Computed values

When Y₃Ni₂Al₉ (Immm, orthorhombic) is calculated with r²SCAN, the Im ε_inter at ħω = 3 eV is 18 and the Im ε_inter at ħω = 5 eV is 8.8.
We ran r²SCAN on Ca₃Ir₄Si₄ (Immm, orthorhombic) and found that its Im ε_inter at ħω = 0.5 eV is 47, its Im ε_inter at ħω = 0.75 eV is 48, its Im ε_inter at ħω = 1 eV is 31, its Im ε_inter at ħω = 1.25 eV is 24, its Im ε_inter at ħω = 1.5 eV is 20 and its Im ε_inter at ħω = 2 eV is 17.
When Y₂Ni₂Ga (C2/c, monoclinic) is calculated with r²SCAN, the Im ε_inter at ħω = 0.5 eV is 76, the Im ε_inter at ħω = 0.75 eV is 52, the Im ε_inter at ħω = 1 eV is 40, the Im ε_inter at ħω = 1.25 eV is 31, the Im ε_inter at ħω = 1.5 eV is 26 and the Im ε_inter at ħω = 2 eV is 18.
We ran r²SCAN on Sr₅Au₅Zn₂ (C2/m, monoclinic) and found that its Im ε_inter at ħω = 3 eV is 4.9 and its Im ε_inter at ħω = 5 eV is 4.2.
We ran r²SCAN on CaLaAgSi₃ (Fmmm, orthorhombic) and found that its Im ε_inter at ħω = 0.5 eV is 18, its Im ε_inter at ħω = 0.75 eV is 19, its Im ε_inter at ħω = 1 eV is 16, its Im ε_inter at ħω = 1.25 eV is 15, its Im ε_inter at ħω = 1.5 eV is 15 and its Im ε_inter at ħω = 2 eV is 14.
When CaZrAu₂Ga₂ (P6̄m2, hexagonal) is calculated with r²SCAN, the Im ε_inter at ħω = 3 eV is 17 and the Im ε_inter at ħω = 5 eV is 7.4.
When Au₅Zn₂Al (Pbam, orthorhombic) is calculated with r²SCAN, the Im ε_inter at ħω = 3 eV is 6.8 and the Im ε_inter at ħω = 5 eV is 4.0.
When Mg3Au4Zn4 (Immm) is calculated with r²SCAN, the Im ε_inter at ħω = 0.5 eV is 131, the Im ε_inter at ħω = 0.75 eV is 86, the Im ε_inter at ħω = 1 eV is 50, the Im ε_inter at ħω = 1.25 eV is 34, the Im ε_inter at ħω = 1.5 eV is 25 and the Im ε_inter at ħω = 2 eV is 15.
When A15 Ti₃Hg (Pm3̄n, cubic) is calculated with r²SCAN, the Im ε_inter at ħω = 0.5 eV is 76, the Im ε_inter at ħω = 0.75 eV is 68, the Im ε_inter at ħω = 1 eV is 58, the Im ε_inter at ħω = 1.25 eV is 51, the Im ε_inter at ħω = 1.5 eV is 38 and the Im ε_inter at ħω = 2 eV is 21.
When Sc3HfZr2 (Pmmn) is calculated with r²SCAN, the Im ε_inter at ħω = 0.5 eV is 77, the Im ε_inter at ħω = 0.75 eV is 63, the Im ε_inter at ħω = 1 eV is 44, the Im ε_inter at ħω = 1.25 eV is 33, the Im ε_inter at ħω = 1.5 eV is 24 and the Im ε_inter at ħω = 2 eV is 15.
When Sr4Ag2N (I4/mmm) is calculated with r²SCAN, the Im ε_inter at ħω = 3 eV is 6.9 and the Im ε_inter at ħω = 5 eV is 2.3.
We ran r²SCAN on Sr2Au2In (C2/c) and found that its Im ε_inter at ħω = 3 eV is 4.4 and its Im ε_inter at ħω = 5 eV is 5.1.
We ran r²SCAN on HfPtZn2 (Cmcm) and found that its Im ε_inter at ħω = 0.5 eV is 92, its Im ε_inter at ħω = 0.75 eV is 51, its Im ε_inter at ħω = 1 eV is 36, its Im ε_inter at ħω = 1.25 eV is 29, its Im ε_inter at ħω = 1.5 eV is 24 and its Im ε_inter at ħω = 2 eV is 15.
When Pt₃AuAs₈ (R3̄, rhombohedral) is calculated with r²SCAN, the Im ε_inter at ħω = 3 eV is 25 and the Im ε_inter at ħω = 5 eV is 11.
We ran r²SCAN+rVV10 on BaGa (R3̄m, rhombohedral) and found that its Im ε_inter at ħω = 0.5 eV is 34, its Im ε_inter at ħω = 0.75 eV is 23, its Im ε_inter at ħω = 1 eV is 22, its Im ε_inter at ħω = 1.25 eV is 16, its Im ε_inter at ħω = 1.5 eV is 16 and its Im ε_inter at ħω = 2 eV is 16.
We ran r²SCAN on Sc₅CBi₂Sb (P4/mmm, tetragonal) and found that its Im ε_inter at ħω = 3 eV is 12 and its Im ε_inter at ħω = 5 eV is 10.
We ran r²SCAN on Sc2Cu2Sn (Cmmm) and found that its Im ε_inter at ħω = 3 eV is 13 and its Im ε_inter at ħω = 5 eV is 9.1.
When Ta₄ZnC₂As (P6̄m2, hexagonal) is calculated with r²SCAN, the Im ε_inter at ħω = 3 eV is 16 and the Im ε_inter at ħω = 5 eV is 10.
When Hf₃InCN (P3̄m1, trigonal) is calculated with r²SCAN, the Im ε_inter at ħω = 3 eV is 14 and the Im ε_inter at ħω = 5 eV is 7.8.
When Sr₃Mg₈Zn₃ (Immm, orthorhombic) is calculated with r²SCAN, the Im ε_inter at ħω = 0.5 eV is 85, the Im ε_inter at ħω = 0.75 eV is 64, the Im ε_inter at ħω = 1 eV is 46, the Im ε_inter at ħω = 1.25 eV is 29, the Im ε_inter at ħω = 1.5 eV is 22 and the Im ε_inter at ħω = 2 eV is 13.
When CaGa₈ (I4/mmm, tetragonal) is calculated with r²SCAN, the Im ε_inter at ħω = 0.5 eV is 163, the Im ε_inter at ħω = 0.75 eV is 105, the Im ε_inter at ħω = 1 eV is 81, the Im ε_inter at ħω = 1.25 eV is 83, the Im ε_inter at ħω = 1.5 eV is 75 and the Im ε_inter at ħω = 2 eV is 37.
We ran r²SCAN on Sc₆SbSe₂S₃ (C2/m, monoclinic) and found that its Im ε_inter at ħω = 0.5 eV is 57, its Im ε_inter at ħω = 0.75 eV is 19, its Im ε_inter at ħω = 1 eV is 9.1, its Im ε_inter at ħω = 1.25 eV is 16, its Im ε_inter at ħω = 1.5 eV is 16 and its Im ε_inter at ħω = 2 eV is 7.6.
We ran r²SCAN on LaSbO (C2/m) and found that its Im ε_inter at ħω = 0.5 eV is 59, its Im ε_inter at ħω = 0.75 eV is 25, its Im ε_inter at ħω = 1 eV is 43, its Im ε_inter at ħω = 1.25 eV is 12, its Im ε_inter at ħω = 1.5 eV is 6.5 and its Im ε_inter at ħω = 2 eV is 4.1.
When ordered RuSn₀.₅Si₀.₅ (P4/mmm, tetragonal) is calculated with r²SCAN, the Im ε_inter at ħω = 3 eV is 14 and the Im ε_inter at ħω = 5 eV is 8.6.